formula, symmetry, case, theory, D(E) averaged from about 0.4 eV below to about 0.4 eV above EF [states/eV per atom]
titanium(III) oxide, Immm, "Zr at the Ti position (ZrTi), Zr doping level: 7.14%", r2SCAN meta-GGA, 0.427